Ag3O4 (P21/c), (010) surface plane, slab thickness = 4.6 Å by PBEsol => work function 6.4 eV
Ga4As3P (P-43m) by PET-OMat-S (machine-learned potential) => formation energy from the elements -0.3 eV per atom